{"compound": "non-crystalline In–Ga–Zn oxide with [In]:[Ga]:[Zn] = 3:2:1", "system": "O atom (bonded to 2 In and 2 Zn; 3.31 Å from the defect) at an O vacancy (charge 0; the missing O was bonded to 1 In and 2 Ga; nearest metals Ga at 1.5 Å, In at 1.9 Å, Ga at 2.2 Å, Ga at 3.4 Å and Ga at 3.5 Å)", "method": "r2SCAN meta-GGA", "remark": "such values missed their lab check; a learned potential made the glass", "¹⁷O quadrupole coupling C_Q (eQV_zz/h) [MHz]": -2.64, "EFG asymmetry parameter η": 0.48}
{"compound": "HF2⁻-mediated Ge–O cleavage of Ge(OH)3-OSiH3, a cluster model of oxidized SiGe, in aqueous solution", "system": "2 additional explicit water molecules, 1 M etchant, associative mechanism", "method": "r2SCAN-D4/SMD//B3LYP-D4", "remark": "this method missed its lab check; the change with temperature is unreliable", "log10 k (Eyring, per bond, k in s⁻¹, 80 °C, 1 M etchant)": 6.9}
{"compound": "SiH2I2(ads) → SiH2I(ads) + I(ads) over I-precovered (5.2 per nm²) Ni/Si-terminated NiSi(111)", "system": "in-plane cell area 1.16 nm²", "method": "r2SCAN+rVV10//rev-vdW-DF2", "remark": "not checked against measurements; it may split as it lands; the layer rearranges into a higher form than its reference, and a lower one may exist; an adsorbed state may be short-lived", "reaction energy for separately adsorbed reactants and products [eV]": 0.21}
{"compound": "gaseous Si(CF3)2", "system": "name: bis(trifluoromethyl)silicon", "method": "binary-encounter-Bethe (BEB) theory on G0W0 levels//ωB97X-D3(BJ)", "remark": "not checked against measurements", "12 eV total electron ionisation (EI) cross-section [Å²]": 0.150, "15 eV total electron ionisation (EI) cross-section [Å²]": 0.619, "20 eV total electron ionisation (EI) cross-section [Å²]": 2.24, "30 eV total electron ionisation (EI) cross-section [Å²]": 6.12, "50 eV total electron ionisation (EI) cross-section [Å²]": 10.3, "70 eV total electron ionisation (EI) cross-section [Å²]": 12.1}
{"compound": "atomic H adsorbed on Mo(321) precovered with 1.8 PhEt per nm²", "system": "1.67 nm² cell, PhEt: ethylbenzene", "method": "RPBE//rev-vdW-DF2", "remark": "the same calculation in rev-vdW-DF2 missed its lab check on clean surfaces; the clean surface's cell may differ in width", "shift in adsorption energy vs. the clean surface (positive if weaker) [eV]": 0.32}
{"compound": "baddeleyite-type HfO2", "system": "Al-Lu pair (Al_Hf–Lu_Hf), charge -1, spin 1/2, about C1 symmetry, nucleus: O with 1 Al at 1.89 Å, 1 Hf at 2.14 Å and 1 Lu at 2.57 Å, with the most spin", "method": "r2SCAN on HSE06 geometries", "remark": "this charge is never the stable one; in a test radical the isotropic part was over 25% off the all-electron value", "Fermi contact hyperfine coupling a_iso of ¹⁷O [MHz]": -82.4, "A_dip(¹⁷O) (A∥ = A_iso + 2A_dip) [MHz]": -83.1}
{"compound": "aqueous conversion of [Fe(C6H4O2)2(H2O)]²⁻ (square pyramidal, quintet, ligand bound by 4 phenolic O) to [Fe(C6H4O2)2]²⁻ (tetrahedral, quintet, ligand bound by 4 phenolic O)", "system": "balanced by liquid water; ligand, in any protonation state: catecholate", "method": "ωB97M-V/SMD//B3LYP-D4 with 12 explicit outer waters and a learned potential's vibrations", "remark": "not checked against measurements; unsure by about 10 kJ/mol", "standard Gibbs energy change (ΔG°, 25 °C) [kJ/mol]": 15.0}
{"compound": "wurtzite GaN", "space_group": "P6_3mc, #186", "system": "Sc-N pair (Sc_Ga–N_i), charge 0, spin 1/2, about C1 symmetry, nucleus: Ga with 4 N at 1.92 to 1.94 Å, 2.75 Å from the atom with the most spin", "method": "HSE06 hybrid DFT", "nuclear quadrupole coupling constant (NQCC) of gallium-69 [MHz]": 19.8, "EFG asymmetry parameter η": 0.61, "local spin population from Voronoi analysis [electrons]": 0.028, "net s-electron spin within the atom's projector augmented-wave sphere [electrons]": 0.009, "Np↑ − Np↓ in the atom's PAW sphere [electrons]": 0.025, "d-projected spin magnetization within the atom's PAW sphere [electrons]": 0.007}
{"compound": "C", "space_group": "Fd-3m", "system": "Ag on C's site, charge -1, spin 1, about C3v symmetry, nucleus: Ag with 12 C at 1.89 to 2.57 Å, part of the defect and with the most spin", "method": "DD-PBE0 on HSE06 geometries", "local spin population from Voronoi analysis [electrons]": 0.404}
{"compound": "a-In-Zn-O (cation ratio In:Zn = 1:5)", "system": "O atom (bonded to 2 In and 2 Zn; 2.97 Å from the defect) at an O vacancy with one H 2.6 Å away (charge +1; as H on metal; the missing O was bonded to 1 In and 3 Zn; the metals nearest to the vacant site are Zn at 2.4 Å, Zn at 2.6 Å, Zn at 2.7 Å, In at 2.9 Å and Zn at 3.1 Å)", "method": "r2SCAN meta-GGA", "remark": "such values missed their lab check; a learned potential made the glass; includes a lasting rearrangement of the glass", "¹⁷O quadrupole coupling C_Q (eQV_zz/h) [MHz]": -1.56, "EFG asymmetry parameter η": 0.84}
{"compound": "P substituting for Al at the coincidence interface of RuAl(110) with N-terminated TiN(111)", "system": "one impurity atom per 1.64 nm², near-coincidence match of 13:21 surface cells, in-plane rotation 11.3°, misfit accommodated by straining TiN 1.7% and -1.2%", "method": "r2SCAN meta-GGA", "remark": "not checked against measurements; an idealized interface, with no sites tried inside the TiN; the host has moments that may be an artifact", "E_seg^FS, substitutional solute from bulk RuAl to the RuAl fracture surface (negative = bound) [eV]": -0.64}
{"compound": "thermal ALD of CuAl on Al/Cu-terminated η2-CuAl(001) (axes b < c < a) from Cu(P(CH3)3)Cp, then AlI3, then H2", "system": "doses: 10 Pa for 2 s then 100 Pa for 10 s then 100 Pa for 10 s, with 5 s purges", "method": "a mean-field microkinetic model on RPBE//rev-vdW-DF2 (worse than guessing on published processes)", "remark": "this model missed its lab check; the precursor already loosens a ligand as it lands; the model has no sink for the precursor's carbon, so any that stays limits growth; no growth of CuAl; that may be false, as this functional puts deposition too far uphill", "net number of Al atoms deposited per unit area per cycle at 200 °C [atoms/nm²]": 0.00, "net number of Cu atoms deposited per unit area per cycle at 200 °C [atoms/nm²]": 0.11}